DFT results

| crystal | system | method | remark | quadrupole coupling C_Q of ⁷¹Ga [MHz] |
|---|---|---|---|---|
| a-InGaZnO$_{4}$ model prepared by cooling at 270 K/ps | Ga atom (bonded to 4 O at 1.81 to 1.86 Å), quenched sample no. 8, free of defects | LAK on r²SCAN geometries | such values missed their lab check; a learned potential made the glass | -13.2 |